Calculated properties

- free pair of neutral beryllium and yttrium atoms, lowest-energy electronic solution found, vs. two non-interacting atoms: scalar-relativistic CCSD(T) (remark: not checked against measurements; less sure, as one determinant describes the pair poorly) interaction energy at a separation of 1.3 Å 12.14 eV, interaction energy at a separation of 1.4 Å 8.732 eV, interaction energy at a separation of 1.5 Å 6.495 eV, interaction energy at a separation of 1.6 Å 4.945 eV, interaction energy at a separation of 1.8 Å 2.802 eV
- free pair of neutral ruthenium and indium atoms, lowest-energy electronic solution found, vs. two non-interacting atoms: scalar-relativistic PBE0 (remark: not checked against measurements) interaction energy at a separation of 0.35 Å 8457.7 eV, interaction energy at a separation of 0.4 Å 5803.1 eV, interaction energy at a separation of 0.45 Å 4160.8 eV, interaction energy at a separation of 0.5 Å 3084.9 eV, interaction energy at a separation of 0.6 Å 1764.1 eV, interaction energy at a separation of 0.7 Å 1012.6 eV
- free pair of neutral argon and barium atoms, lowest-energy electronic solution found, vs. two non-interacting atoms: scalar-relativistic PBE0 (remark: not checked against measurements) interaction energy at a separation of 0.6 Å 997.1 eV, interaction energy at a separation of 0.7 Å 606.5 eV, interaction energy at a separation of 0.8 Å 395.8 eV, interaction energy at a separation of 0.9 Å 269.7 eV, interaction energy at a separation of 1 Å 188.5 eV, interaction energy at a separation of 1.1 Å 132.0 eV
- an isolated pair of neutral H and Sb atoms, lowest electronic state found, relative to the separate atoms: scalar-relativistic MP2 (remark: not checked against measurements) interaction energy at a separation of 0.6 Å 70.78 eV, interaction energy at a separation of 0.7 Å 43.47 eV, interaction energy at a separation of 0.8 Å 26.87 eV, interaction energy at a separation of 0.9 Å 16.19 eV, interaction energy at a separation of 1 Å 9.201 eV, interaction energy at a separation of 1.1 Å 4.633 eV
- free pair of neutral manganese and bismuth atoms, lowest-energy electronic solution found, vs. two non-interacting atoms: scalar-relativistic CCSD(T) (remark: not checked against measurements; lacks spin-orbit coupling, which matters here) interaction energy at a separation of 1.8 Å 7.276 eV, interaction energy at a separation of 2 Å 2.634 eV, interaction energy at a separation of 2.2 Å 0.631 eV, interaction energy at a separation of 2.4 Å -0.119 eV
- free pair of neutral helium and rubidium atoms, lowest-energy electronic solution found, vs. two non-interacting atoms: scalar-relativistic ωB97M-V (remark: not checked against measurements) interaction energy at a separation of 0.7 Å 76.90 eV, interaction energy at a separation of 0.8 Å 51.29 eV, interaction energy at a separation of 0.9 Å 35.80 eV, interaction energy at a separation of 1 Å 25.66 eV, interaction energy at a separation of 1.1 Å 18.58 eV, interaction energy at a separation of 1.2 Å 13.45 eV
- an isolated pair of neutral P and As atoms, lowest electronic state found, relative to the separate atoms: scalar-relativistic ωB97M-V (remark: not checked against measurements) interaction energy at a separation of 1.1 Å 52.50 eV, interaction energy at a separation of 1.2 Å 33.01 eV, interaction energy at a separation of 1.3 Å 19.42 eV, interaction energy at a separation of 1.4 Å 10.12 eV, interaction energy at a separation of 1.5 Å 3.948 eV, interaction energy at a separation of 1.6 Å 0.008 eV
- free pair of neutral beryllium and calcium atoms, lowest-energy electronic solution found, vs. two non-interacting atoms: scalar-relativistic ωB97M-V (remark: not checked against measurements) interaction energy at a separation of 0.3 Å 854.9 eV, interaction energy at a separation of 0.35 Å 594.9 eV, interaction energy at a separation of 0.4 Å 427.9 eV, interaction energy at a separation of 0.45 Å 318.2 eV, interaction energy at a separation of 0.5 Å 244.2 eV, interaction energy at a separation of 0.6 Å 154.7 eV
- free pair of neutral chromium and tantalum atoms, lowest-energy electronic solution found, vs. two non-interacting atoms: scalar-relativistic Hartree-Fock (remark: not checked against measurements) interaction energy at a separation of 0.3 Å 9699.3 eV, interaction energy at a separation of 0.35 Å 6453.6 eV, interaction energy at a separation of 0.4 Å 4382.0 eV, interaction energy at a separation of 0.45 Å 3044.5 eV, interaction energy at a separation of 0.5 Å 2171.8 eV, interaction energy at a separation of 0.6 Å 1175.6 eV
- free pair of neutral magnesium and strontium atoms, lowest-energy electronic solution found, vs. two non-interacting atoms: scalar-relativistic Hartree-Fock (remark: not checked against measurements) interaction energy at a separation of 1.8 Å 9.094 eV, interaction energy at a separation of 2 Å 5.985 eV, interaction energy at a separation of 2.2 Å 4.128 eV, interaction energy at a separation of 2.4 Å 2.762 eV, interaction energy at a separation of 2.6 Å 1.866 eV, interaction energy at a separation of 2.8 Å 1.312 eV
- free pair of neutral hydrogen and scandium atoms, lowest-energy electronic solution found, vs. two non-interacting atoms: scalar-relativistic PBE0 (remark: not checked against measurements) interaction energy at a separation of 0.25 Å 362.7 eV, interaction energy at a separation of 0.3 Å 252.4 eV, interaction energy at a separation of 0.35 Å 179.2 eV, interaction energy at a separation of 0.4 Å 129.0 eV, interaction energy at a separation of 0.45 Å 94.17 eV, interaction energy at a separation of 0.5 Å 69.64 eV
- free pair of neutral nickel and barium atoms, lowest-energy electronic solution found, vs. two non-interacting atoms: scalar-relativistic PBE0 (remark: not checked against measurements) interaction energy at a separation of 1.3 Å 33.65 eV, interaction energy at a separation of 1.4 Å 20.20 eV, interaction energy at a separation of 1.5 Å 11.64 eV, interaction energy at a separation of 1.6 Å 6.235 eV, interaction energy at a separation of 1.8 Å 0.842 eV, interaction energy at a separation of 2 Å -1.008 eV
- free pair of neutral strontium and lanthanum atoms, lowest-energy electronic solution found, vs. two non-interacting atoms: scalar-relativistic PBE0 (remark: not checked against measurements) interaction energy at a separation of 0.8 Å 616.1 eV, interaction energy at a separation of 0.9 Å 397.2 eV, interaction energy at a separation of 1 Å 266.6 eV, interaction energy at a separation of 1.1 Å 183.0 eV, interaction energy at a separation of 1.2 Å 126.8 eV, interaction energy at a separation of 1.3 Å 88.14 eV
- free pair of neutral rhenium and mercury atoms, lowest-energy electronic solution found, vs. two non-interacting atoms: scalar-relativistic LDA (remark: not checked against measurements; lacks spin-orbit coupling, which matters here) interaction energy at a separation of 1.2 Å 132.5 eV, interaction energy at a separation of 1.3 Å 86.09 eV, interaction energy at a separation of 1.4 Å 56.64 eV, interaction energy at a separation of 1.5 Å 37.68 eV, interaction energy at a separation of 1.6 Å 24.97 eV, interaction energy at a separation of 1.8 Å 10.64 eV
- an isolated pair of neutral As and Pd atoms, lowest electronic state found, relative to the separate atoms: scalar-relativistic LDA (remark: not checked against measurements) interaction energy at a separation of 0.3 Å 9365.0 eV, interaction energy at a separation of 0.35 Å 6251.4 eV, interaction energy at a separation of 0.4 Å 4379.4 eV, interaction energy at a separation of 0.45 Å 3150.6 eV, interaction energy at a separation of 0.5 Å 2239.8 eV, interaction energy at a separation of 0.6 Å 1199.2 eV
- free pair of neutral krypton and osmium atoms, lowest-energy electronic solution found, vs. two non-interacting atoms: scalar-relativistic MP2 (remark: not checked against measurements; lacks spin-orbit coupling, which matters here) interaction energy at a separation of 1.8 Å 7.291 eV, interaction energy at a separation of 2.2 Å 1.784 eV, interaction energy at a separation of 2.4 Å 0.919 eV, interaction energy at a separation of 2.6 Å 0.532 eV, interaction energy at a separation of 2.8 Å 0.324 eV, interaction energy at a separation of 3 Å 0.186 eV
- free pair of neutral iron and iridium atoms, lowest-energy electronic solution found, vs. two non-interacting atoms: scalar-relativistic r²SCAN (remark: not checked against measurements; lacks spin-orbit coupling, which matters here) interaction energy at a separation of 1.6 Å 2.645 eV, interaction energy at a separation of 1.8 Å -2.004 eV, interaction energy at a separation of 2 Å -3.298 eV
- an isolated pair of neutral Na and Os atoms, lowest electronic state found, relative to the separate atoms: scalar-relativistic PBE0 (remark: not checked against measurements; lacks spin-orbit coupling, which matters here) interaction energy at a separation of 1.5 Å 11.20 eV, interaction energy at a separation of 1.6 Å 7.737 eV, interaction energy at a separation of 1.8 Å 3.033 eV, interaction energy at a separation of 2 Å 0.720 eV, interaction energy at a separation of 2.2 Å -0.452 eV, interaction energy at a separation of 2.4 Å -1.001 eV
- isolated neutral V–V diatomic system, lowest-energy electronic solution found, vs. two non-interacting atoms: scalar-relativistic r²SCAN (remark: not checked against measurements) interaction energy at a separation of 0.5 Å 999.0 eV, interaction energy at a separation of 0.6 Å 526.3 eV, interaction energy at a separation of 0.7 Å 280.0 eV
- free pair of neutral scandium and bromine atoms, lowest-energy electronic solution found, vs. two non-interacting atoms: scalar-relativistic Hartree-Fock (remark: not checked against measurements) interaction energy at a separation of 2 Å -0.496 eV, interaction energy at a separation of 2.2 Å -2.522 eV
- an isolated pair of neutral N and Nb atoms, lowest electronic state found, relative to the separate atoms: scalar-relativistic MP2 (remark: not checked against measurements) interaction energy at a separation of 1.4 Å -4.271 eV, interaction energy at a separation of 1.5 Å -6.178 eV
- an isolated pair of neutral Ni and La atoms, lowest electronic state found, relative to the separate atoms: scalar-relativistic PBE0 (remark: not checked against measurements) interaction energy at a separation of 1.3 Å 29.42 eV, interaction energy at a separation of 1.4 Å 16.69 eV, interaction energy at a separation of 1.5 Å 8.751 eV, interaction energy at a separation of 1.6 Å 3.874 eV, interaction energy at a separation of 1.8 Å -0.738 eV, interaction energy at a separation of 2 Å -2.281 eV
- free pair of neutral vanadium and krypton atoms, lowest-energy electronic solution found, vs. two non-interacting atoms: scalar-relativistic MP2 (remark: not checked against measurements) interaction energy at a separation of 0.9 Å 194.2 eV, interaction energy at a separation of 1 Å 125.3 eV, interaction energy at a separation of 1.1 Å 82.89 eV, interaction energy at a separation of 1.2 Å 55.39 eV, interaction energy at a separation of 1.3 Å 37.22 eV, interaction energy at a separation of 1.4 Å 25.20 eV
- free pair of neutral copper and platinum atoms, lowest-energy electronic solution found, vs. two non-interacting atoms: scalar-relativistic r²SCAN (remark: not checked against measurements; lacks spin-orbit coupling, which matters here) interaction energy at a separation of 1 Å 162.2 eV, interaction energy at a separation of 1.1 Å 100.0 eV, interaction energy at a separation of 1.2 Å 61.71 eV, interaction energy at a separation of 1.3 Å 37.78 eV, interaction energy at a separation of 1.4 Å 22.57 eV, interaction energy at a separation of 1.5 Å 12.83 eV